Simulation summary

* Ba2FeTaO6 (P4/mmm, No. 123), -1.6% biaxial strain in the (001) plane: PBEsol+DMFT (remark: not the ground state) largest screened d-shell local moment in the paramagnetic phase 4.620 μB, largest equal-time local magnetic moment of any d shell 4.659 μB